| Compound | Space group | Functional | Result |
|---|---|---|---|
| hexagonal Nb$_{4}$TaC$_{2}$N$_{3}$ | P-6m2 | DFT-r2SCAN | ab-plane electron-phonon resistivity at room temperature 24.65 μΩ·cm; c-axis electron-phonon resistivity at room temperature 291.1 μΩ·cm; electron-phonon coupling strength λ 0.447; average distance an electron travels between collisions at room temperature 4.647 nm |
| hcp Ba | P6$_{3}$/mmc | r2SCAN-L | electronic density of states near the Fermi level (within about 0.2 eV) 1.720 states/eV per atom; avg. Fermi velocity v$_{F}$ 2.467 10⁵ m/s |